Calculated properties

Ni₄MnY₂P₃ (No. 115), point defect V_{P}⁰ (4-fold site), supercell of 40 atoms by r2SCAN meta-GGA -> density of states N(E) averaged over approximately E_F ± 0.4 eV 0.577 states/eV per atom, spin polarization near the Fermi level 1.09 %, cell spin magnetic moment 15.37 Bohr magnetons, maximum site-projected spin moment 3.715 Bohr magnetons